Simulation summary

compound & space group & method & formation energy [eV per atom] \\
\hline
C$_{2}$H$_{14}$N$_{2}$O$_{16}$P$_{4}$Sc$_{2}$ & P2/c & r2SCAN+rVV10 & -1.73 \\
CsCuPSe$_{3}$ & P2$_{1}$/c & r2SCAN+rVV10 & -0.64 \\